Simulation summary

r2SCAN run on Au6La5Sr [Cmmm] finished: width of the hyperbolic region = 0.00 eV, average interband ε₂ between 800 and 2500 nm = 24
r2SCAN run on In3Au2AgY2Ba [Amm2] finished: width of the hyperbolic region = 0.00 eV, average interband ε₂ between 800 and 2500 nm = 39